r2SCAN on r2SCAN+rVV10 geometries predicts that a surface Rh atom (bonded to 9 Rh, and to 2 C of the adsorbate; 0.2 Å above the adsorbate-free surface's top heavy atom; one of 2 alike) beside reacted MgCp2 (split into C5H5Mg (on Rh) and C5H5 (on Rh)) on Rh(111) (clean surface) (θ = 1.01 nm⁻²) (remark: other products may be lower) has a net Bader charge of the rhodium atom in the ground state of 0.06 e and an atoms-in-molecules (AIM) charge on Rh with the core vacancy present and its charge counted of -0.06 e.
r2SCAN gives rhodium in an interstitial position (Rhᵢ) in corundum (aluminum(III) oxide) (charge +3, atom: Rh with 6 O at 1.95 to 2.06 Å and 1 Al at 2.25 Å, part of the defect) a net Bader charge on Rh in the ground state of 1.16 e.
r2SCAN+rVV10 gives single Rh adatom on suspended monolayer 1H (trigonal prismatic) MoS₂ with one Mo site occupied by Re (where the adatom comes to rest) a Bader charge on the Rh atom of 0.20 e, a Hirshfeld spin moment of Rh of 0.00 μB, a net spin magnetization of 0 μB, a nearest-neighbour Rh–S distance of 2.20 angstrom and a nearest-neighbour Rh–Re distance of 2.66 angstrom.
r2SCAN gives an extra Rh atom in OSG (SiCOH) with a methyl group on every Si (in the +1 charge state, mean over the most stable site of each cell) (remark: the glass is a bond-switching model) a Bader charge on the Rh atom of 0.51 e and a net spin magnetization of 1.3 μB.
r2SCAN predicts that Rh on Nb's site at the top of the slip by 1/2[1-11] on (110) in Nb [Im-3m] has a Bader charge of Rh at the site nearest the fault plane of -1.52 e, a d_NN(Rh), site closest to fault plane of 2.708 angstrom, a Bader charge on Rh in the bulk-like region far from the fault of -1.51 e, a shortest interatomic distance to Rh at a site far from the fault of 2.826 angstrom and a defect relaxation volume away from the fault, in the bulk-like region of -5.6 Å3.
r2SCAN predicts that rhodium in an interstitial position (Rhᵢ) in m-hafnium(IV) oxide (charge +3, atom: Rh with 6 O at 2.01 to 2.16 Å and 2 Hf at 2.59 Å, part of the defect) has a net Bader charge on Rh in the ground state of 1.15 e.
r2SCAN gives an excess Rh atom in non-crystalline SiO₂ (q = +1, cell-to-cell mean) (remark: a learned potential made the glass) a Bader charge of Rh at the migration saddle point of 0.76 e, a net spin moment at the transition state of migration of 2 μB, a distance from Rh to its nearest atom at the transition state of migration of 2.30 angstrom and a saddle-point strain energy of the amorphous network during migration of 0.49 eV.
r2SCAN+rVV10 gives one Rh atom on a free-standing 1H-WS₂ monolayer with a top-bottom S vacancy pair at the closest possible separation (where the adatom comes to rest) a Bader charge on the Rh atom of -0.13 e, a Hirshfeld spin moment of Rh of 0.81 μB, a net spin magnetization of 1 μB and a nearest-neighbour Rh–W distance of 2.59 angstrom.
r2SCAN gives Rh on Ti's site in amorphous Ti35Al15N50 (mean over sites) (remark: a learned potential made the glass) a Bader charge on the Rh atom of 0.18 e, a volume enclosed by the zero-flux surfaces around Rh of 17.0 Å3, a magnetic moment of Rh of 0.0 μB and a distance from Rh to its nearest neighbor of 2.04 angstrom.
r2SCAN predicts that an excess Rh atom in non-crystalline Si₃N₄ (q = 0, cell-to-cell mean) (remark: a learned potential made the glass; the guest binds to a flaw of the glass in some cells) has a Bader atomic charge of Rh at the migration starting point of -0.14 e, a net spin moment at the initial site of the migration path of 1 μB, a nearest-neighbor distance of Rh in the initial state of migration of 2.10 angstrom and a strain energy of the glass in the initial state of migration of 2.46 eV.
r2SCAN predicts that an extra Rh atom in amorphous Ta2N (relaxed from the largest voids, mean over sites) (remark: a learned potential made the glass) has a Bader partial charge of rhodium at the transition state of the lowest-activation-energy hop of -1.21 e, a Bader volume of Rh at the saddle point of the lowest-barrier hop of 20.3 Å3, a μ(Rh) at the saddle point, lowest-barrier hop of 0.0 μB and a nearest-neighbour distance of Rh at the saddle point of the lowest-barrier hop of 2.39 angstrom.
r2SCAN gives interstitial rhodium diffusion in titanium disilicide [Fddd] (a is the shortest and c the longest lattice vector) a Bader charge on Rh at the saddle point of -1.14 e, a μ(Rh) at the transition state of 0.0 μB, a relaxation volume at the saddle point of 20.7 Å3, a closest Rh-Si contact in the saddle-point configuration of 2.30 angstrom and a closest Rh-Ti contact in the saddle-point configuration of 2.52 angstrom.